Calculated properties

According to rev-vdW-DF2, the reaction AlCl3* → AlCl2* + Cl* on Al-terminated θ-CuAl2(001) precovered with 2.2 acac per nm² (1.83 nm² cell, acac: acetylacetonate) (remark: the saddle has no imaginary mode on a rigid slab; the surface itself rearranges; counts from the reactant's rearranged layer; the top may be too high, as its layer is in a higher form than the reactant's) has an aluminum-chlorine distance in the activated complex (bond being broken) of 3.12 Å, a net Bader charge of the adsorbate at the transition state of -0.66 e and an E_ZPE(TS) − E_ZPE(IS) of 0.00 eV.